Within rev-vdW-DF2, CH3O* → HCHO* + H* over the clean Al-terminated D023-ZrAl3(110) surface (remark: this method missed its lab check) is found to have an activation energy (E_a) relative to the adsorbed reactant state of 1.99 eV. the reaction SiBrCl3* → SiCl3* + Br* on Si-terminated ZrSi2(021) (axes c < a < b) was studied in optB88-vdW//rev-vdW-DF2 (remark: the same calculation in rev-vdW-DF2 missed its lab check; DFT didn't follow the whole path), where its activation energy (E_a) relative to the adsorbed reactant state equals 0.25 eV and its transition-state energy referenced to the vapour-phase reactant equals -0.26 eV. Within optB88-vdW//rev-vdW-DF2, the dissociation of adsorbed AlH(CH3)2 into adsorbed AlH(CH3) and CH3 on the Al/Sc-terminated Al3Sc(111) surface bearing 3.0 cyclopentadienyl (Cp) per nm² (slab cell with a surface area of 2.03 nm²) (remark: the same calculation in rev-vdW-DF2 missed its lab check on clean surfaces' barriers; the surface itself rearranges; may include a further rebuilding of the surface) is found to have an activation energy (E_a) relative to the adsorbed reactant state of 0.78 eV, an activation barrier for the back reaction starting from separately adsorbed products of 0.95 eV and a transition-state energy referenced to the vapour-phase reactant of -0.64 eV. Within r²SCAN+rVV10//rev-vdW-DF2, SiH3CH3* → SiH2CH3* + H* over Si-terminated TaSi2(10-12) in the presence of 7.9 CH3 per nm² (slab cell with a surface area of 1.53 nm²) (remark: the same calculation in rev-vdW-DF2 missed its lab check on clean surfaces' barriers; the surface itself rearranges; the layer rearranges into a lower form than its reference; an adsorbed state may be short-lived; the layer has a lower arrangement that the search missed; counts from the reactant's rearranged layer; the top may be too high, as its layer is in a higher form than the reactant's; only an estimate, as no saddle converged) is found to have an activation energy (E_a) relative to the adsorbed reactant state of 0.19 eV.